crystal; symmetry; case; method; density of states within about 0.2 eV of the Fermi level [states/eV per atom]; energy relative to the unstrained cell [meV/atom]; shear stress [GPa]
LiIr; P6̄m2; [0001], [112̄0] shear strain component = +6.75%; GGA-PBE; 0.669; 4.846; 1.650